Task: estimate the r2SCAN result for TaPd<sub>6</sub>Al in P4/mmm.
Answer: lattice constant a 3.911 Å, lattice constant c 7.793 Å, density 11.79 g/cm³, mean distance to the nearest neighbour 2.755 Å and mean distance from Pd to its 12 nearest neighbours 2.762 Å

Task: estimate the MACE-MPA-0+D3(BJ) (machine-learned potential) result for the (010) surface of ZnSnO3 in Pnc2 (7.8 Å film).
Answer: surface energy 1.45 J/m2

Q: What does HSE06 give for the (001) face of CsMoO<sub>3</sub> in P2<sub>1</sub>/m (14.2 Å thick film)?
A: The net moment is 0.20 μB/atom.

Task: estimate the PET-MAD-S 1.6 (machine-learned potential) result for Hf<sub>3</sub>Pt in Pm-3n.
Answer: volume 19.5 Å³/atom

Q: What does LDA (VWN) give for rock-salt NbC in Fm-3m?
A: The density of states within about 0.4 eV of the Fermi level is 0.373 states/eV per atom.

Q: What does MACE-MPA-0 (machine-learned potential) give for V<sub>Pd</sub><sup>×</sup> in Mn<sub>2</sub>Pt<sub>9</sub>Pd in P4/mmm (48-atom supercell, referenced to the pure elements)?
A: The defect formation energy is 0.94 eV.

Task: estimate the HLE17 result for a slab model of the (110) surface of Al<sub>2</sub>SbBi (around 9 angstroms thick, outermost bismuth swapped out for phosphorus).
Answer: ionization energy 6.01 eV

Q: What does MACE-MPA-0 (machine-learned potential) give for SrBi<sub>2</sub>HfS<sub>5</sub>O in P1?
A: The bulk modulus is 39 GPa.

Q: What does vdW-DF2 give for Mo substituting for Mn in TiW2Mn in P4/nmm (25% Mo)?
A: The density of states within about 0.4 eV of the Fermi level is 0.733 states/eV per atom.

Task: estimate the r²SCAN+D3(BJ)-ATM result for V<sub>Rh</sub><sup>×</sup> in CaRhCu<sub>4</sub> in F-43m (24-atom supercell).
Answer: density of states within about 0.4 eV of the Fermi level 0.381 states/eV per atom

As measured, undoped Zn2GeO4 (R-3) has a band gap of 4.68 eV.
Q: What does optB88-vdW give for In<sub>Zn</sub> (site 1 of 2) in zinc germanate in R-3 (1/12 substitution)?
A: The calculated widest gap near the Fermi level is 1.915 eV and the calculated gap between filled and empty levels is 0.000 eV.

Task: estimate the LDA result for the (010) face of Ag<sub>2</sub>CdSiSSe<sub>3</sub> in Cm (12.2 Å thick film).
Answer: ionization energy 5.73 eV

Q: What does r2SCAN give for B<sub>i</sub><sup>×</sup> in Ba<sub>3</sub>Cu<sub>4</sub>P<sub>4</sub> in P-3m1 (33-atom supercell)?
A: The density of states within about 0.4 eV of the Fermi level is 0.280 states/eV per atom.

Task: estimate the HSE06 result for the (001) surface of Rb2CdF4 in I4/mmm (20.7 Å film).
Answer: surface energy 0.19 J/m2

Q: What does LDA (VWN) give for PdNi<sub>5</sub> in P-3m1?
A: The density of states within about 0.4 eV of the Fermi level is 1.562 states/eV per atom, the spin polarisation near the Fermi level is -60.67 % and the largest spin moment on one atom is 0.687 μB.

Q: What does PET-OMat-S (machine-learned potential) give for Nb<sub>2</sub>RuCo<sub>3</sub> in P6<sub>3</sub>/mmc (remark: without LO-TO splitting)?
A: The top optical phonon is 343 cm-1.

Q: What does PET-MAD-S 1.6+D3(BJ) (machine-learned potential) give for the (010) surface of RbAuSeS2 in C2/c (12.4 Å film)?
A: The surface energy is 0.22 J/m2.

Q: What does HSE06 give for CdHg<sub>3</sub>SeTe<sub>3</sub> in R3m?
A: The calculated widest gap near the Fermi level is 0.421 eV and the calculated gap between filled and empty levels is 0.421 eV.

Q: What does r²SCAN+D3(BJ)-ATM give for V<sub>Y</sub><sup>×</sup> in YB in R-3m (28-atom supercell)?
A: The density of states within about 0.4 eV of the Fermi level is 0.659 states/eV per atom.

Q: What does PBEsol give for the (100) face of D023 MgAg<sub>3</sub> in I4/mmm (10.2 Å thick film)?
A: The surface energy is 1.14 J/m2.

Q: What does r2SCAN give for a neutral Ta vacancy (next to 4 C and 2 N) in Ta4WC2N3 in Cm (30-atom cell)?
A: The density of states within about 0.4 eV of the Fermi level is 0.318 states/eV per atom.

Task: estimate the mBEEF result for a neutral Ca vacancy in Ba3CaGa3 in P63/mmc (42-atom cell, from the pure elements) (remark: doubtful: it includes the strain energy of another functional's geometry).
Answer: defect formation energy 0.10 eV

Task: estimate the WC result for Cu2TaNb3Sb6 in Fmm2 (remark: doubtful: it includes the strain energy of another functional's geometry).
Answer: energy of mixing from CuNb2Sb3 and CuTa2Sb3 in the P-4m2 structure -0.727 meV/atom

Task: estimate the r²SCAN+SOC result for a neutral In-on-Zr antisite (8-fold site) in Zr5In3 in P63/mcm (32-atom cell, Zr-rich).
Answer: defect formation energy 1.54 eV

Q: What does LDA give for the (010) face of Rb<sub>2</sub>ZrCl<sub>4</sub>Br<sub>2</sub> in C2/m (7.2 Å thick film)?
A: The electron affinity is 3.93 eV.

Task: estimate the SCAN0 result for Cd<sub>3</sub>ZnTe<sub>4</sub> in Pm.
Answer: calculated widest gap near the Fermi level 2.456 eV and calculated gap between filled and empty levels 2.456 eV

Q: What does r2SCAN give for the (010) face of HfRuSi in Pnma (8.1 Å thick film)?
A: The surface energy is 2.68 J/m2.

Q: What does r2SCAN give for V<sub>Zn</sub><sup>×</sup> in Gd<sub>2</sub>ZnO<sub>4</sub> in C2/m (28-atom supercell) (remark: doubtful)?
A: The net spin moment of the cell is 54 μB and the largest spin moment on one atom is 6.912 μB.

Q: What does WC give for the (101) face of NiGe<sub>4</sub> in P4/nbm (7.6 Å thick film) (remark: doubtful)?
A: The density of states within about 0.2 eV of the Fermi level is 0.301 states/eV per atom.

Task: estimate the PBEsol result for the (11-20) face of PdAuIn in R-3m (6.6 Å thick film).
Answer: density of states within about 0.2 eV of the Fermi level 0.352 states/eV per atom

Task: estimate the LDA (VWN) result for molybdenum mononitride in P6<sub>3</sub>/mmc.
Answer: density of states within about 0.4 eV of the Fermi level 0.452 states/eV per atom

Q: What does vdW-DF3-opt2 give for the (10-10) face of Li<sub>2</sub>NbF<sub>6</sub> in P-31m (17.1 Å thick film) (remark: doubtful: it includes the strain energy of another functional's geometry)?
A: The surface energy is 0.42 J/m2.